| Formula | Symmetry | System | Method | Remark | Result | experiment |
|---|---|---|---|---|---|---|
| CaO2 | Immm | at 10 GPa | DFT-r2SCAN | - | unit-cell edge length a 3.930 angstrom; b-axis length 4.030 angstrom; lattice parameter c 4.469 angstrom; volumetric mass density 3.381 g/cm^3; mean distance to the closest neighbouring atom 1.772 angstrom; min. Ca–1NN distance 2.341 angstrom | CaO2 (I4/mmm) at ambient pressure: density 3.23 g/cm³ |
| In5Ga2Sb3As4 | R3m | -1.2% [0001] uniaxial strain | DFT-PBEsol | - | mean atomic volume 29 Å3/atom | - |
| PtZnIn2 | P63/mmc | - | DFT-PBEsol | - | ΔHf -0.2 eV atom⁻¹ | - |
| CsNaZnS2 | I-4m2 | - | PBEsol0 | - | mean atomic volume 25 Å3/atom | - |
| K2PdO3 | C2/m | - | DFT-PBEsol | - | modulus of rigidity (Hill average) 39.30 GPa; Young's modulus (Voigt–Reuss–Hill average) 102.6 GPa; Poisson's ratio νH in the Hill approximation 0.305; aggregate compressional wave velocity VP 5.490 km/s; transverse wave speed cT in a polycrystalline solid 2.907 km/s | - |
| Mn2GaSi | Cmmm | - | MACE-MPA-0 (machine-learned potential) | - | mean atomic volume 12 Å3/atom | - |
| Na2Ag2TiSe4 | C222 | - | MACE-MPA-0 (machine-learned potential) | - | lowest zone-centre optic mode frequency (negative when imaginary) -44.75 cm⁻¹ | - |
| GaAl3B2P6 | P3m1 | - | DFT-r2SCAN | - | effective mass of electrons 0.28 mₑ | - |
| B7N5P2 | I-4m2 | - | TASK | doubtful | orientationally averaged effective hole mass (harmonic average) 0.371 mₑ | - |
| SrCaTi2SnO8 | Cm | - | DFT-HSE06 | doubtful: the cell and its end members may not have kept one structure | ΔH_mix relative to Ca2Ti2SnO8 (C2/m) and Sr2Ti2SnO8 (C2/m) 6.019 meV/atom | - |
| ordered Mg0.5Zn0.5Pd | P4/mmm | - | DFT-HSE06 | - | density of states within about 0.2 eV of the Fermi energy 0.196 states/eV per atom; avg. Fermi velocity vF 11.23 10⁵ m/s | - |
| InAl7N5AsP2 | Pm | +2% [010] uniaxial strain | r2SCAN+D3(BJ)+SOC | - | strain energy Es 2.950 meV/atom; applied uniaxial stress (σ > 0 for tension) 3.486 GPa | - |